First-principles data

When Mg2AgGa3 in Pmm2 is calculated with DFT (r2SCAN), the energy of formation is -0.12 eV per atom.
We ran r2SCAN+rVV10 on Ge3P4 in P-43m and found that its energy of formation is 0.02 eV per atom.
When CoAl31Bi16Sb16 in C2 is calculated with r2SCAN+rVV10, the energy of formation is -0.07 eV per atom.
We ran DFT (r2SCAN) on Ba7HfTa8O16N8 in Pmm2 and found that its energy of formation is -2.54 eV per atom.
When Bi3ScO6 in Cc (without spin polarization) is calculated with DFT (r2SCAN), the energy of formation is -1.85 eV per atom.
We ran r2SCAN+rVV10 on Sc4In2O in I4/mmm and found that its energy of formation is -1.28 eV per atom.
We ran DFT (r2SCAN) on Al35SnAs36 in P-3m1 and found that its energy of formation is -0.29 eV per atom.
We ran r2SCAN+U on CuNbO3 in R3c and found that its energy of formation is -2.22 eV per atom.
We ran r2SCAN+rVV10 on HgTl2Te in R-3m and found that its energy of formation is -0.23 eV per atom.
We ran r2SCAN+rVV10 on Ac2PtTe in P63/mmc and found that its energy of formation is -1.51 eV per atom.
When Cd2SiS4 in I-4 is calculated with DFT (r2SCAN), the energy of formation is -0.78 eV per atom.
When ScRuP in Pnma is calculated with DFT (r2SCAN), the energy of formation is -1.23 eV per atom.
When Rh3SnB in P4/mbm is calculated with DFT (r2SCAN), the energy of formation is -0.45 eV per atom.
When ordered W0.5Mo0.5 in Fd-3m is calculated with DFT (r2SCAN), the energy of formation is 0.00 eV per atom.
When Hf2ZrN4 in Pnma is calculated with DFT (r2SCAN), the energy of formation is -1.82 eV per atom.
When 6H-RbMgCl3 in P63/mmc is calculated with r2SCAN+rVV10, the energy of formation is -2.31 eV per atom.
We ran r2SCAN+rVV10 on Sr3Ac2Sn4 in P21/c and found that its energy of formation is -0.87 eV per atom.
When Rh7B3 in P63mc is calculated with DFT (r2SCAN), the energy of formation is -0.27 eV per atom.
When Cu4Rh4(TeO4)(SO4)7 in Cm is calculated with hybrid DFT (HSE06), the energy of formation is -1.06 eV per atom.
We ran DFT (r2SCAN) on NaAg8Al4 in I4/mmm and found that its energy of formation is -0.09 eV per atom.
We ran DFT (r2SCAN) on Tl5PbBi2 in Pbam and found that its energy of formation is -0.03 eV per atom.
When CaLu2ZrN4 in Fmm2 is calculated with DFT (r2SCAN), the energy of formation is -1.88 eV per atom.
When Zn2Si2As3P in C2 is calculated with r2SCAN+rVV10, the energy of formation is -0.30 eV per atom.
We ran DFT (r2SCAN) on FeTi2O5 in C2/c and found that its energy of formation is -2.82 eV per atom.
We ran DFT (r2SCAN) on La4Co3FeO12 in P-1 and found that its energy of formation is -2.63 eV per atom.
We ran DFT (r2SCAN) on Pr15YI16O80 in C2 and found that its energy of formation is -1.56 eV per atom.
When K2MgSe2 in Ibam is calculated with r2SCAN+rVV10, the energy of formation is -1.46 eV per atom.
We ran r2SCAN+rVV10 on GaSiO3 in C2/c and found that its energy of formation is -2.37 eV per atom.
When CsLaMnSe3 in Cmcm is calculated with DFT (r2SCAN), the energy of formation is -1.73 eV per atom.
When SrPtGe3 in I4mm is calculated with DFT (r2SCAN), the energy of formation is -0.66 eV per atom.
We ran DFT (r2SCAN) on CuGePS in Pca21 and found that its energy of formation is -0.29 eV per atom.
When Hf2Ti2N3 in C2/m is calculated with r2SCAN+rVV10, the energy of formation is -1.82 eV per atom.